Calculated properties

crystal; system; theory; remark; ¹⁷O quadrupole coupling C_Q (eQV_zz/h) [MHz]
amorphous form of InGaZnO₄; O atom (bonded to 3 In and 1 Zn at 2.08 to 2.16 Å), undefected host, quenched structure no. 3; HSE06 on r²SCAN geometries; "such values missed their lab check; a learned potential made the glass"; 1.26
amorphous oxide with a metal composition of In:Ga:Zn = 4:2:3; O atom (bonded to 2 In and 1 Ga at 1.81 to 2.12 Å), undefected host, quenched structure no. 5; LAK on r²SCAN geometries; "such values missed their lab check; a learned potential made the glass"; 4.35
amorphous oxide with a metal composition of In:Ga:Zn = 2:1:1; "O atom (bonded to 2 In and 1 Zn; to 3 In and 1 Zn without the defect; 3.81 Å from the defect) at an O vacancy holding one H (charge -1; as H on metal; the missing O was bonded to 4 In; nearest metals In at 1.9 Å, In at 2.4 Å, In at 2.7 Å, In at 2.9 Å and In at 3.5 Å)"; HSE06 on r²SCAN geometries; "such values missed their lab check; a learned potential made the glass; it may ionize in a larger cell; metals trap two of the electrons, and in HSE06 such forms are almost never as stable as charge +1; the sign means little, as η is near 1"; 3.76
amorphous oxide with a metal composition of In:Ga:Zn = 2:1:3; "O atom (bonded to 2 In and 2 Zn; 3.05 Å from the defect) at an O vacancy (charge 0; the missing O was bonded to 2 In, 1 Ga and 1 Zn; nearest metals Ga at 1.7 Å, In at 2.1 Å, In at 2.4 Å, Zn at 2.7 Å and Zn at 2.9 Å)"; LAK on r²SCAN geometries; "such values missed their lab check; a learned potential made the glass; it may ionize in a larger cell; the sign means little, as η is near 1"; -3.05